zincblende manganese(II) oxide, substrate: TiO2(001) by r2SCAN+U → strain at the best simple match to rutile TiO2(001) 2.8 %, strain at the best match to rutile TiO2(001) that keeps its symmetry 2.8 %, strain at the best simple match to rutile TiO2(001) that keeps its symmetry 2.8 %, smallest cell that fits rutile TiO2(001) within 2% 190 Å²